Within LAK + Landauer transport, H segregated at the fcc Al Σ5 (210)[001] symmetric tilt GB (interstitial, 2.8 solute atoms per nm²) (remark: the same calculation in r2SCAN missed its lab check on pure metals' clean boundaries; may not be converged) is found to have a solute-induced increase in specific grain boundary resistance of 0.053 fΩ m², a Sharvin-corrected specific resistance of 0.503 fΩ m², a mean electron reflectance of 41.0 % and a G/A (Landauer) of 0.8162 ×10¹⁵ S/m².

Within r²SCAN + Landauer transport, Ni at the Σ17 (530)[001] symmetric tilt grain boundary in bcc Mo (substituting for Mo, 1.15 solute atoms per nm²) (remark: this method missed its lab check on pure metals' clean boundaries; may not be converged) is found to have a solute-induced increase in specific grain boundary resistance of -0.067 fΩ m², a Sharvin-corrected specific resistance of 0.793 fΩ m², a mean electron reflectance of 48.7 % and a G/A (Landauer) of 0.6140 ×10¹⁵ S/m².